We ran LDA on MnNiAs2O6 in R3m (remark: doubtful: the cell and its end members may not have kept one structure) and found that its E_mix (ref. MnAsO3 and NiAsO3, both R3m) is -35.15 meV/atom.